Computed values

At the HSE06 level, In2 Mg1 Se6 Zn2 (P1) (+2% isotropic strain within the (100) plane) shows a calculated lowest direct bandgap of 1.911 eV, an energy relative to the unstrained structure of 4.462 meV atom⁻¹ and a mean biaxial stress (tension positive) of 1.305 GPa.
At the DD-r²SCANH level, Cd1 Cu2 S1 Se1 Si1 Te2 (Cm) (+1.2% [100]/[010] shear strain) shows a calculated lowest direct bandgap of 1.309 eV.
According to HSE06, KNa4Br5 (R-3m) (on the lattice of KNa4Cl5) has a calculated lowest direct bandgap of 5.859 eV.
At the DD-r²SCANH level, zinc-blende SiGe (F4̄3m) (uniaxial strain ∥ [110]: +2.25%, transverse dimensions constant) shows a calculated lowest direct bandgap of 2.105 eV.
According to LC-ωPBE, Cu2 Hf1 Mg1 Te4 (I4̄2m) has a calculated lowest direct bandgap of 6.345 eV.
At the HSE06 level, Ga2 In1 P3 (I4̄m2) (under 2 GPa pressure) shows a calculated lowest direct bandgap of 2.184 eV.
At the HSE06 level, Hg2 Mg1 Te4 Zn1 (P4̄m2) shows a calculated lowest direct bandgap of 1.126 eV.
At the LDA level, Si (P21/m) (at 4 GPa) (remark: doubtful: the gap is so narrow that the bands may be crossed or inverted) shows a calculated lowest direct bandgap of 0.141 eV. In the lab, Si (phase not stated) at ambient pressure shows a smallest direct gap of 3.4 eV (4.2 K, at Γ point).
At the DD-RSH-CAM+SOC level, As1 Au2 O8 P1 Sr2 (Amm2) shows a calculated lowest direct bandgap of 5.147 eV.
According to GW (G₀W₀@r²SCAN), dehydroxylated pyrophyllite (Al2Si4O11) (P-1) has a calculated lowest direct bandgap of 7.437 eV.
According to M06-2X, RbAu3Te2 (P-3m1) has a calculated lowest direct bandgap of 5.046 eV.
According to HSE06, Li3 Ta1 Te4 (P4̄3m) has a calculated lowest direct bandgap of 2.796 eV.
At the DSH level, Mg1 O3 Ti1 (R32) (fixed MgHfO₃ cell) shows a calculated lowest direct bandgap of 3.803 eV. Experiment gives unstrained Mg1 O3 Ti1 (R-3) a band gap of 3.7 eV (298 K).
At the r²SCAN+D3(BJ) level, S2 Se4 Sn2 Zr1 (P3m1) (+2.4% [0001] uniaxial strain) shows a calculated lowest direct bandgap of 1.214 eV.
At the LC-ωPBE level, Zn5SeTe4 (R3m) shows a calculated lowest direct bandgap of 6.045 eV.
According to LDA, Cd3 Mg2 S4 Se1 (Imm2) (+0.75% isotropic strain within the (001) plane) has a calculated lowest direct bandgap of 1.424 eV.
According to HSE06, K2BeO2 (I4/mmm) has a calculated lowest direct bandgap of 4.233 eV.
According to revPBE0, Cu1 In1 Se3 Sr1 (P2₁/m) has a calculated lowest direct bandgap of 1.799 eV.
According to HSE06, Cu3 Nb1 S2 Te2 (Cmm2) (fixed Cu₃VS₂Te₂ cell) has a calculated lowest direct bandgap of 2.235 eV.
According to PBEsol+D3(BJ), Ag3 K3 Sb2 (R3̄m) has a calculated lowest direct bandgap of 1.159 eV.
At the DD-r²SCANH level, F6 Ga1 Li1 Na2 (Fm3̄m) shows a calculated lowest direct bandgap of 12.58 eV.
At the HSE12s level, LiLu2NbO6 (R3) (on the lattice of LiLa2NbO6) shows a calculated lowest direct bandgap of 5.093 eV.
According to HSE06, Bi2 O2 Te1 (I4/mmm) (-0.8% isotropic strain within the (001) plane) has a calculated lowest direct bandgap of 1.794 eV, an energy relative to the unstrained structure of 1.568 meV atom⁻¹ and a mean biaxial stress (tension positive) of -1.544 GPa.
According to evGW0@PBEsol, Cl4 Ga1 In2 Na1 (P2/m) has a calculated lowest direct bandgap of 2.407 eV.